First-principles data

compound, system, method, remark, valence-band maximum (VBM) vs. vacuum above the slab [eV], conduction band edge Ec relative to the vacuum level on the upper side [eV]
"stack of α-In2Se3 (fourfold side down), α-In2Se3 (fourfold side up) and α-In2Se3 (fourfold side down) (bottom to top) in AbBcA BcAaB AbBcA stacking", "bottom-up stacking notation, uppercase anions", LDA, not checked against measurements, -6.332, -6.058
an SnS-type monolayer of GeS, "at +2% biaxial strain, relaxed from a polar start", PBEsol, not checked against measurements, -4.907, -3.359